Simulation summary

When RuLiF6 in P312, No. 149 is calculated with vdW-DF-C09, the largest spin moment on one atom is 1.962 μB.
When NiCuBa2O4 in C2/m, No. 12 (under biaxial strain of -3% in the (001) plane, other dimensions fixed) is calculated with PBEsol+SOC, the largest spin moment on one atom is 0.461 μB and the largest orbital moment on one atom, in size is 0.017 μB.
When FeHCl6 in C2/m, No. 12 (under 2 GPa pressure) is calculated with r2SCAN+rVV10 (remark: doubtful: two programs disagree under rVV10), the largest spin moment on one atom is 2.554 μB.
We ran r2SCAN on ScGdO2 in R-3m, No. 166 (in the LuScO2 lattice) and found that its largest spin moment on one atom is 6.833 μB.
When V2Ba2Se2OF2 in I4/mmm, No. 139 (under uniaxial strain of +0.75% in the [100] direction) is calculated with r2SCAN (remark: not the ground state), the largest spin moment on one atom is 2.369 μB, the energy relative to the unstrained cell is 0.413 meV/atom and the uniaxial stress, positive in tension is 0.912 GPa.
When PbCoRuO6 in P312, No. 149 (under 8 GPa pressure) is calculated with HSEsol, the largest spin moment on one atom is 1.726 μB.
We ran r2SCAN on NiGeO3 in R-3, No. 148 and found that its largest spin moment on one atom is 1.683 μB.
When MnCd2S3 in P6_3mc, No. 186 (+2% (11-20) biaxial strain) is calculated with PBEsol (remark: not the ground state), the largest spin moment on one atom is 4.266 μB, the energy relative to the unstrained cell is 4.770 meV/atom and the mean in-plane stress, positive in tension is 1.662 GPa.
We ran revM06 on RhGdH6 in R-3m, No. 166 and found that its largest spin moment on one atom is 6.944 μB.
When WTiSi2O8 in Imm2, No. 44 is calculated with HISS, the largest spin moment on one atom is 0.739 μB.
We ran HSE06 on BaNi4O8 in R-3m and found that its largest spin moment on one atom is 1.726 μB.
We ran DD-PBE0 on Rb2MoOBr5 in I4mm and found that its largest spin moment on one atom is 0.492 μB.
We ran HSE06 on Mn5SSe3Te in R3m (on the lattice of Zn5SSe3Te) and found that its largest spin moment on one atom is 4.517 μB.
We ran HISS on Mn2Ba3O8 in R-3m, No. 166 and found that its largest spin moment on one atom is 1.647 μB.
When BiCrF6 in R-3 is calculated with TM, the largest spin moment on one atom is 2.790 μB.
We ran r2SCANh on Cs4IrO4 in C2/m and found that its largest spin moment on one atom is 1.401 μB.
When MoFr2OBr5 in I4mm, No. 107 (in the Fr2MoOCl5 lattice) is calculated with HSE06, the largest spin moment on one atom is 0.477 μB.
When CdHgVO4 in Cm is calculated with HSE06, the largest spin moment on one atom is 0.803 μB.
When RuPdF6 in R-3, No. 148 is calculated with r2SCAN, the largest spin moment on one atom is 1.400 μB.
We ran mBEEF on OsHBr6 in C2/m, No. 12 (under 8 GPa pressure) and found that its largest spin moment on one atom is 1.522 μB.
When CuAgAsO4 in I-4, No. 82 is calculated with r2SCAN, the largest spin moment on one atom is 0.660 μB.
We ran HLE17 on ErOF in P4/nmm, No. 129 and found that its largest spin moment on one atom is 2.625 μB.
When BiFe2SbO8 in Immm, No. 71 (under uniaxial strain of +1.6% in the [100] direction) is calculated with r2SCAN+rVV10, the largest spin moment on one atom is 4.044 μB, the energy relative to the unstrained cell is 2.586 meV/atom and the uniaxial stress, positive in tension is 4.482 GPa.
When Re2NiO8 in P-3m1, No. 164 (+3% (0001) biaxial strain) is calculated with HSE06, the largest spin moment on one atom is 1.779 μB.